Ni6GaSi (P4/mmm), +2% uniaxial strain along [110], other dimensions held / optB88-vdW / density of states N(E) averaged over approximately EF ± 0.2 eV 0.933 states/eV per atom
PbSi2C2Sn (P3m1) / rev-vdW-DF2 / density of states N(E) averaged over approximately EF ± 0.2 eV 0.303 states/eV per atom
FePtNi6 (Pmm2), -1.5% biaxial strain in the (001) plane, other dimensions held / TPSS / density of states N(E) averaged over approximately EF ± 0.2 eV 1.213 states/eV per atom / DOS spin polarization near EF -71.25 % / highest spin moment of any atom 2.936 Bohr magnetons
LaRhSi3 (I4mm), +1.2% shear strain between [100] and [001] / PBE / density of states N(E) averaged over approximately EF ± 0.2 eV 0.354 states/eV per atom